formula  space group  system  method  remark  result
hydroxylated MgO(111) surface with 13.1 bridging OH groups per nm²  -  F atom (bonded to 3 Mg of the surface; accepting an H bond from O) of reacted HF (split into F (on Mg) and H2O (with OH from the slab, with no bond to the surface)), 1.09 nm⁻² coverage  r²SCAN+rVV10  other products may be lower  distance from F to the nearest surface Mg atom 2.02 Å; distance from F to the farthest surface Mg atom bonded to it 2.03 Å; accepted H-bond length (H···acceptor, O donor) 1.69 Å; height above the topmost non-hydrogen atom of the adsorbate-free surface 0.0 Å
the reaction Rh(acac)3(g) + 3/2 Al(CH3)3(g) → Rh(s) + 3/2 Al(acac)(CH3)2(g) + 3/2 Hacac(g) + 3/4 C2H4(g)  -  Hacac: acetylacetone (enol), acac: acetylacetonate  RPBE//rev-vdW-DF2  this method missed its lab check, putting depositions too far uphill  ΔE_rxn (electronic) -3.13 eV; ΔG_rxn (200 °C, each gas at 1 bar) -4.09 eV; ΔG_rxn (300 °C, each gas at 1 bar) -4.28 eV; ΔG_rxn (400 °C, each gas at 1 bar) -4.47 eV
aqueous conversion of [MnF5]²⁻ (square pyramidal, quintet) to [MnF5(H2O)]²⁻ (octahedral, quintet)  -  water gained or lost referenced to the liquid  r²SCAN-D4/SMD//B3LYP-D4 with no outer waters  not checked against measurements  standard ΔG at 25 °C 7.8 kJ mol⁻¹
iridium monosilicide  Pnma  random distribution of interstitial oxygen, 3.0 defects per 100 lattice sites, static lattice, directionally averaged  r²SCAN + Kubo-Greenwood on PBEsol geometries  not checked against measurements; part may come from the host's own distortion  residual resistivity ρ_0 218 μΩ-cm; concentration-normalised residual resistivity of the defects 73 μΩ cm per % of sites
second intermediate in the aqueous cleavage of the Si-O bond of Si(OSiH3)2(SiH3)-OSiH3 (a cluster model of silicon's native oxide) by HF with H3O⁺  -  3 further explicit waters, etchant at 1 mol/L, its parts already together, associative path; at this point: adduct  ωB97M-V/SMD//B3LYP-D4  -  Si-O Wiberg bond order (bond to the leaving group) 0.26; intrinsic atomic orbital partial charge on the central silicon atom 1.52 e; IAO charge on the leaving O -0.86 e; WBI(Si–F, new bond) 0.53
gas-phase reaction e + RuO₂H₂ → RuO₂H + H⁺ + 2e  -  -  B2GP-PLYP-D3(BJ)//ωB97X-D3(BJ)  not checked against measurements  thermochemical reaction threshold ΔE(0 K) 16.59 eV
B-Lu co-doped wurtzite AlN with 4.17% B and 4.17% Lu on the cation sites  -  stress-free, Al₄₄B₂Lu₂N₄₈ SQS supercell, one configuration  DFT-r2SCAN  -  static dielectric tensor component ε_11 = ε_22 at constant strain (3 ∥ c) 8.35; static dielectric constant along c at fixed strain 9.61
reaction H2O* + O* → 2 OH* on Ru/Si-terminated CsCl-type RuSi(110)  -  -  harmonic transition-state theory on RPBE//rev-vdW-DF2  -  200 °C forward rate constant per site at unit coverages, log10(k/s⁻¹) 8.7; 300 °C forward rate constant per site at unit coverages, log10(k/s⁻¹) 9.1; 400 °C forward rate constant per site at unit coverages, log10(k/s⁻¹) 9.4; common logarithm of the rate constant of the back reaction in s⁻¹ per site, at 300 °C and unit coverages 4.7